Simulation summary

B2GP-PLYP-D3(BJ)//ωB97X-D3(BJ) predicts that the gas-phase ion-pair formation e⁻ + Hf(SiCl3)(NMe2)3 → Hf(NMe2)3⁺ + SiCl3⁻ + e⁻ (remark: not checked against measurements) has an Eth (thermochemical, 0 K) of 6.02 eV.
B2GP-PLYP-D3(BJ)//ωB97X-D3(BJ) predicts that the gas-phase dissociative electron attachment e⁻ + Ge(hmds)(OH) → Ge(hmds) + OH⁻ (hmds: bis(trimethylsilyl)amido) (remark: not checked against measurements) has an Eth (thermochemical, 0 K) of 2.63 eV.
r2SCAN-D4//ωB97X-D3(BJ) predicts that the gas-phase ion-pair formation e⁻ + Hf(NMe2)3(OAc) → Hf(NMe2)3⁺ + OAc⁻ + e⁻ (remark: not checked against measurements) has an Eth (thermochemical, 0 K) of 7.87 eV.
ωB97M-V//ωB97X-D3(BJ) predicts that the gas-phase dissociative ionization e⁻ + B(NH2)(NHtBu)2 → B(NHtBu)2 + NH2⁺ + 2 e⁻ (remark: not checked against measurements) has an Eth (thermochemical, 0 K) of 16.38 eV.
PBE0-D3(BJ)//ωB97X-D3(BJ) gives the gas-phase dissociative electron attachment e⁻ + Te(NH2)(NHtBu) → Te(NHtBu) + NH2⁻ (remark: not checked against measurements) an Eth (thermochemical, 0 K) of 1.64 eV.
r2SCAN-D4//ωB97X-D3(BJ) predicts that the gas-phase dissociative electron attachment e⁻ + Si(OMe)3(dmae) → Si(OMe)2(dmae)⁻ (rearranged) + OCH3 (dmae: 2-dimethylaminoethoxo) (remark: not checked against measurements) has an Eth (thermochemical, 0 K) of 3.70 eV.
CCSD(T)//ωB97X-D3(BJ) predicts that the gas-phase dissociative ionization e⁻ + ScCl3(SMe2) → ScCl3⁺ + Me2S + 2 e⁻ (remark: not checked against measurements) has an Eth (thermochemical, 0 K) of 12.48 eV.
B2GP-PLYP-D3(BJ)//ωB97X-D3(BJ) predicts that the gas-phase dissociative electron attachment e⁻ + BCl2(NiPr2) → BCl(NiPr2) + Cl⁻ (remark: not checked against measurements) has an Eth (thermochemical, 0 K) of 1.48 eV.
r2SCAN-D4//ωB97X-D3(BJ) gives the gas-phase ion-pair formation e⁻ + Ti(NMe2)(OH) → Ti(OH)⁻ + NMe2⁺ (rearranged) + e⁻ (remark: not checked against measurements) an Eth (thermochemical, 0 K) of 8.94 eV.
r2SCAN-D4//ωB97X-D3(BJ) predicts that the gas-phase dissociative electron attachment e⁻ + MgCp2(NH3) → MgCp(NH3) + Cp⁻ (remark: not checked against measurements) has an Eth (thermochemical, 0 K) of 1.55 eV.
r2SCAN-D4//ωB97X-D3(BJ) predicts that the gas-phase ion-pair formation e⁻ + SePhCl → SeCl⁻ + Ph⁺ + e⁻ (remark: not checked against measurements) has an Eth (thermochemical, 0 K) of 8.82 eV.
CCSD(T)//ωB97X-D3(BJ) predicts that the gas-phase dissociative ionization e⁻ + Ru(CO)(PMe3) → Ru(CO) + PMe3⁺ + 2 e⁻ (remark: not checked against measurements; some of this molecule's thresholds have a large triples correction; a ground state's spin is unsure) has an Eth (thermochemical, 0 K) of 9.91 eV.
CCSD(T)//ωB97X-D3(BJ) predicts that the gas-phase dissociative ionization e⁻ + S(OiPr)2 → S(OiPr)⁺ + OiPr + 2 e⁻ (remark: not checked against measurements) has an Eth (thermochemical, 0 K) of 11.32 eV.
B2GP-PLYP-D3(BJ)//ωB97X-D3(BJ) predicts that the gas-phase dissociative electron attachment e⁻ + Y(allyl)3 → Y(allyl)2⁻ + allyl (remark: not checked against measurements; a ground state's spin is unsure) has an Eth (thermochemical, 0 K) of 2.57 eV.
PBE0-D3(BJ)//ωB97X-D3(BJ) predicts that the gas-phase dissociative ionization e⁻ + MgCp2(NH3) → MgCp(NH3) + Cp⁺ + 2 e⁻ (remark: not checked against measurements) has an Eth (thermochemical, 0 K) of 11.49 eV.
CCSD(T)//ωB97X-D3(BJ) predicts that the gas-phase dissociative ionization e⁻ + Y(OMe)3 → Y(OMe)2 + OCH3⁺ (rearranged) + 2 e⁻ (remark: not checked against measurements) has an Eth (thermochemical, 0 K) of 11.95 eV.